{"compound": "InGaZnO4 with an amorphous structure", "system": "In atom (bonded to 6 O; 3.98 Å from the defect) at an O vacancy holding two H (charge 0; as two H on metals; the missing O was bonded to 3 In and 1 Zn; nearest metals In at 2.1 Å, In at 2.3 Å, Zn at 2.3 Å, In at 2.4 Å and Zn at 2.9 Å)", "method": "r²SCAN", "remark": "not checked against measurements; a learned potential made the glass; includes a lasting rearrangement of the glass; with the core hole its sign may differ", "initial-state In 1s binding energy relative to the average for indium in the defect-free film [eV]": -0.25, "defect-induced initial-state shift in the In 1s binding energy of the same atom [eV]": 0.31}